Computed values

1. orthorhombic NaSrTa2O6 (Cmmm), neutral point defect Va_O (site 1 of 3), relative to the pure elements, supercell of 30 atoms: DFT (r2SCAN) ΔEf 6.95 eV
2. tetragonal LaLuCu2O2Se2 (P4mm), neutral point defect Va_O, relative to the pure elements, supercell of 32 atoms: TM (remark: doubtful: it includes the strain energy of another functional's geometry) ΔEf 6.28 eV
3. tetragonal MgMnSi (P4/nmm), neutral point defect Va_Mg, relative to the pure elements, supercell of 24 atoms: DFT (LDA) (remark: doubtful: it includes the strain energy of another functional's geometry) ΔEf 1.92 eV
4. W3Mo2GeSi9 (Fmm2), neutral W vacancy (next to 10 Si), 45-atom cell, from the pure elements: hybrid DFT (HSE06) (remark: doubtful: it includes the strain energy of another functional's geometry) ΔEf 3.73 eV